Crystal & Symmetry & Case & Theory & Remark & Result \\
\hline
lacunar spinel V$_4$AlS$_8$ & F$\bar{4}$3m, #216 & - & r2SCAN & doubtful: the average over energy may be far from the value at the Fermi level itself, and can even change the other way & spin polarisation near the Fermi level -41.29 % \\
Sr$_3$V$_2$O$_8$ (strontium orthovanadate) & R$\bar{3}$m, #166 & uniaxially strained by +2.4% along [0001], zero transverse strain & r2SCAN & - & CBM effective mass 2.21 m_0 \\